Fe2CuAl3, (110) film, about 8 Å thick, with Mn for the outermost Cu / GGA-PBEsol / density of states within about 0.2 eV of the Fermi energy 0.860 states/eV per atom / spin polarization near the Fermi level -44.89 % / maximum local spin moment 2.999 μ_B
Si2C (disilicon carbide) in I41/amd, (110) slab, d_slab = 5.7 Å / BLYP / density of states within about 0.2 eV of the Fermi energy 0.401 states/eV per atom
(001) Ca4IrPt surface in C2/c, d_slab = 10.5 Å / GGA-PBEsol / density of states within about 0.2 eV of the Fermi energy 0.555 states/eV per atom
CaMg6Y2 in P6/mmm, (11-20) surface, 13.5 Å film / optB88-vdW / density of states within about 0.2 eV of the Fermi energy 1.054 states/eV per atom
(010) MoRuNi surface in P21/m, d_slab = 6.3 Å / HSE / density of states within about 0.2 eV of the Fermi energy 0.739 states/eV per atom
HfTa4Ir5 in P4/mmm, (110) surface, 8.1 Å film / HSE / density of states within about 0.2 eV of the Fermi energy 0.617 states/eV per atom
Mg2Pt4Pd2B in I4/mmm, (101) surface, 18.6 Å film / r2SCAN+rVV10 / density of states within about 0.2 eV of the Fermi energy 0.456 states/eV per atom
(001) La3GeS2 surface in Immm, d_slab = 12.5 Å / r2SCAN+rVV10 / density of states within about 0.2 eV of the Fermi energy 0.340 states/eV per atom
HfPdCu in I4mm / WC / density of states within about 0.2 eV of the Fermi energy 0.398 states/eV per atom / avg. Fermi velocity v_F 4.961 10⁵ m/s
Au2GaSb in I-42d, (110) surface, 6.4 Å film / LDA / density of states within about 0.2 eV of the Fermi energy 0.354 states/eV per atom
TaCo6Si6 in P6/mmm, (10-11) surface, 7.3 Å film / r²SCAN / density of states within about 0.2 eV of the Fermi energy 0.625 states/eV per atom
YbIr in Pm-3m, (110) surface, 13.9 Å film / HSE (remark: doubtful) / density of states within about 0.2 eV of the Fermi energy 1.165 states/eV per atom